Calculated properties

[rev-vdW-DF2//r2SCAN+rVV10] (101) face of α-cristobalite (SiO2) bearing 4.9 single silanols (≡Si–OH) per square nanometre, reaction Ga-O-H* + LaCp3 → Ga-O-La(C5H5)2* + CpH (next cycle's ligand exchange; following O-H* + GaMe3 → O-GaMe2* + CH4 and then O-GaMe2* + H2O → O-GaMe(OH)* + CH4 and then O-GaMe(OH)* + H2O → O-Ga(OH)2* + CH4; the grafted Ga is bonded to one O and one OH of the surface), 1.63 nm² cell (remark: r2SCAN+rVV10 missed its lab check on barriers; the reference surface relaxed to a lower form; the starting fragment isn't quite the equation's): Ea (from the adsorbed state) = 0.43 eV, ETS relative to the separated reactants = -0.90 eV, reverse activation energy relative to the adsorbed products = 0.62 eV, effective barrier with desorption included (largest climb from any state to a later one along the reaction path) = 0.80 eV